DFT results

Ta2WTiC4, (100) surface slab, ~9 Å thick; HSE06 hybrid DFT (remark: doubtful); density of states N(E) averaged over approximately EF ± 0.2 eV 0.300 states/eV per atom